Computed values

| Formula | Space group | Theory | Cell volume per atom [Å³/atom] |
|---|---|---|---|
| ZnBeSeS | R3m | r²SCAN+rVV10 | 18.2 |
| RuN3F2 | C2/m | r²SCAN+rVV10 | 14.4 |
| WRe3 | P63/mmc | DFT (r2SCAN) | 15.0 |
| PtSi2P2 | C2/c | DFT (r2SCAN) | 17.2 |